SiC (silicon carbide) (P-6m2, no. 187), free-standing 2D crystal, 2 layers by r2SCAN+rVV10 (remark: doubtful) → electron affinity χ 2.6 eV [expt.: SiC (6H, P63mc): electron affinity = 3.45 eV]
TaS2 (tantalum disulfide) (R-3m, no. 166), free-standing 2D crystal, 4 layers by r2SCAN+D3(BJ) → average nearest-neighbor distance 2.465 Å, out-of-plane distance between the outermost atoms 21.09 Å, average interlayer spacing 6.018 Å
AsP, (11-20)-oriented slab, about 9 Å thick, with Sb for the outermost As by PBE (remark: doubtful: the cells may differ in a second way, such as a distortion that only some of them made, so their differences needn't come from the stated change) → computed bandgap energy 0.0 eV
Co2GeSi (P21, no. 4), (001) surface plane, 13.7 Å film by PBEsol (remark: doubtful: it includes the strain energy of another functional's geometry) → specific surface energy 2.2 J m⁻²
Heusler Co2MnSi (Fm-3m) by LDA (remark: doubtful: the average over energy may be far from the value at the Fermi level itself, and can even change the other way) → density of electronic states g(E) within roughly 0.2 eV on either side of the Fermi level 0.421 states/eV per atom, spin polarization near the Fermi level 41.02 %
Mg2BrCl3, free-standing 2D crystal by HSE06@PBE (remark: doubtful) → electron affinity χ 2.6 eV
Sc2YInAl2N6 (P1, no. 1) by HSE03 → computed maximum gap around the Fermi energy 3.323 eV, computed gap between the highest occupied and lowest unoccupied levels 3.323 eV
Co3NiSi8 (Pmmm, no. 47), Ga_Si (next to 4 Co), 1 in 16 by PBE → unit-cell parameter a 3.812 Å, lattice constant b 5.397 Å, lattice constant c 7.617 Å, mean dopant–neighbour distance over the 4 closest atoms 2.412 Å, relative variation of the volume per atom 1.191 %